Simulation summary

* TaNb4Ge3 (I4/mcm), (101) surface, 9.1 Å film: r2SCAN+D3(BJ) N(E) within ~0.2 eV of E_F 0.562 states/eV per atom
* Ru2Ti3 (P4/mmm, #123), (110)-oriented surface, 8.6 Å thick film: vdW-DF-cx N(E) within ~0.2 eV of E_F 0.774 states/eV per atom
* Pd2W (Immm, #71): r2SCAN N(E) within ~0.2 eV of E_F 0.544 states/eV per atom, mean magnitude of the group velocity on the Fermi surface 5.213 10⁵ m/s
* CaMg3Zn (P21/m, #11): BEEF-vdW N(E) within ~0.2 eV of E_F 0.515 states/eV per atom
* Pd6SiSn2 (P-62m, #189), (10-10)-oriented surface, 6.0 Å thick film: vdW-DF-cx N(E) within ~0.2 eV of E_F 0.333 states/eV per atom
* ordered Ta2W0.5Mo2.5 (P4/mmm, #123): r2SCAN N(E) within ~0.2 eV of E_F 0.527 states/eV per atom
* Pd3Se (I-4, #82), (100)-oriented surface, 12.6 Å thick film: r2SCAN (remark: doubtful: the cells may differ in a second way, such as a distortion that only some of them made, so their differences needn't come from the stated change) N(E) within ~0.2 eV of E_F 0.678 states/eV per atom
* V8Au (I4/mmm), (100) surface, 17.7 Å film: HSE06 (remark: doubtful: a missing or small moment may come from starting with too little spin, or none) N(E) within ~0.2 eV of E_F 0.802 states/eV per atom
* IrSrZn2 (R-3m, #166), (11-20)-oriented surface, 10.7 Å thick film: r2SCAN N(E) within ~0.2 eV of E_F 0.526 states/eV per atom
* ordered Hf0.5Zr1.5Pd (P4mm, #99), (110)-oriented surface, 9.3 Å thick film: MS-PBEl N(E) within ~0.2 eV of E_F 0.898 states/eV per atom
* BaIn2Y (P4/mmm, #123), (110)-oriented surface, 13.8 Å thick film: HSE06 N(E) within ~0.2 eV of E_F 0.651 states/eV per atom
* Ag4MgPd5 (P4/mmm, #123), (110)-oriented surface, 8.9 Å thick film: vdW-DF-C09 N(E) within ~0.2 eV of E_F 0.344 states/eV per atom
* AlZn7 (I4/mmm, #139), (100)-oriented surface, 5.8 Å thick film: r2SCAN+D3(BJ) (remark: doubtful) N(E) within ~0.2 eV of E_F 0.343 states/eV per atom
* As2BaLaNi2 (P-3m1, #164): MS1 N(E) within ~0.2 eV of E_F 0.391 states/eV per atom
* AuBi2Sb (R-3m, #166), (10-10)-oriented surface, 11.2 Å thick film: HSE06 N(E) within ~0.2 eV of E_F 0.408 states/eV per atom
* Au9Ti (C2/m, #12), (010)-oriented surface, 6.0 Å thick film: r2SCAN N(E) within ~0.2 eV of E_F 0.478 states/eV per atom